Calculated properties

crystal, space group, functional, volume per atom [Å³/atom]
Sc4ZrRu, P4/mmm, r2SCAN meta-GGA, 22.1